| Formula | Space group | System | Theory | Trap level E_t − E_v (+/0) [eV] | Trap depth E_c − E_t (+/0) [eV] |
|---|---|---|---|---|---|
| beta-Ga2O3 | C2/m | vanadium (V, which isn't a vacancy) on Ga's site, on the Ga site with 6 O neighbours at a mean 2.00 Å, net spin 1 μB at charge +1 and 2 μB at charge 0 | DD-r²SCAN | 2.69 | 2.85 |